DFT results

- first intermediate in the aqueous cleavage of the Ge-N bond of GeF3-NH2 (a cluster model of the oxidised surface of a nitride of Ge) by water, 3 further explicit waters, in pure water, associative path; at this point: adduct: ωB97M-V/SMD//B3LYP-D4 Ge–N(leaving group) Wiberg bond index 0.85, partial charge on the central Ge from IAO population analysis 1.84 e, IAO charge on the leaving N -0.95 e, Ge–O Wiberg index for the newly created bond 0.45
- transition state 2 for Ge-N bond breaking by aqueous HCl in the oxidized Ge-nitride surface model cluster GeF₃-NH₂, 3 further explicit waters, etchant at 1 mol/L, its parts already together, associative path; at this point: H transfer: ωB97M-V/SMD//B3LYP-D4 Ge–N(leaving group) Wiberg bond index 0.73, partial charge on the central Ge from IAO population analysis 1.67 e, IAO charge on the leaving N -0.87 e